DFT results

We ran LAK + Boltzmann transport with a constant mean free path on InCu$_{4}$Sc (#216) (r2SCAN structure) (remark: the same calculation in r2SCAN missed its lab check; the mean Hall coefficient's sign depends on the scattering that is assumed) and found that its ordinary Hall coefficient for ω$_{cτ}$ ≪ 1 at 295 K (R$_{H}$ < 0 for electrons) is 16.8 ×10⁻¹⁰ m³/C.

We ran HSE06 + Boltzmann transport with a constant relaxation time on V3B4 (Immm) (r2SCAN structure, axes a < b < c) (remark: the same calculation in r2SCAN missed its lab check on Hall coefficients for a constant mean free path) and found that its ordinary R$_{H}$ at 295 K (H ∥ a, low-field limit, negative if electron-like) is -3.81 ×10⁻¹⁰ m³/C, its low-field ordinary Hall constant at 295 K for a field applied along the b direction (positive if hole-like) is -0.765 ×10⁻¹⁰ m³/C, its initial slope dρ_H/dB of the ordinary Hall resistivity at 295 K for B ∥ c (negative if electron-like) is -1.93 ×10⁻¹⁰ m³/C and its low-field ordinary Hall constant at 295 K, averaged over field directions (positive if hole-like) is -2.17 ×10⁻¹⁰ m³/C.